compound; symmetry; case; theory; remark; result
carborundum; #186; one Sc atom replacing one Si atom at the (4,2)-type single Shockley SF on (0001), 6H polytype, Zhdanov symbol read towards the Si-terminated face, charge state q = -1; DFT-r2SCAN; not checked against measurements; "dopant segregation energy at the site closest to the fault plane, taken from the side of the polar fault with the lower dopant energy, negative values meaning segregation is favored 0.164 eV; dopant segregation energy at the most favorable site near the fault, taken from the side of the polar fault with the lower dopant energy, negative values meaning segregation is favored -0.064 eV"
metallic rhodium; #225; substitutional Ga on the Rh site at the maximum of the generalized stacking fault energy (GSFE) curve for 1/6[11-2] slip on the (111) plane; PBEsol on r2SCAN geometries; not checked against measurements; ΔE_seg (site adjacent to the fault plane, nearest position, negative = segregation favored) -0.128 eV